Simulation summary

crystal  system  functional  remark  result
2×1-reconstructed (100) face of silicon with one hydrogen atom chemisorbed on every dimer atom  band of the scissor of CH2 bonded to C and Si (one mode per cell) at the reacting site after the step Si-H* + Si(nPr)(OMe)3 → Si-Si(nPr)(OMe)2* + MeOH, cell area 1.2 nm²  rev-vdW-DF2  not checked against measurements; the product may have lower forms  infrared intensity (per cell, field normal to the surface) 2.9 km/mol
amorphous ternary oxide containing indium and zinc in a mole ratio of 1 to 1  O atom (bonded to 3 In and 1 Zn; 3.67 Å from the defect) at an O vacancy (charge +2; the missing O was bonded to 4 In; nearest metals In at 2.1 Å, In at 2.3 Å, In at 2.6 Å, In at 2.7 Å and Zn at 3.0 Å)  r2SCAN  not checked against measurements; a learned potential made the glass; includes a lasting rearrangement of the glass; without the cell's charged background, about 0.2 eV higher per unit of positive charge; with the core hole its sign may differ  initial-state O 1s binding-energy shift (relative to its element's mean in the defect-free film) -0.01 eV; initial-state O 1s binding-energy shift (relative to the same atom without the defect) -0.14 eV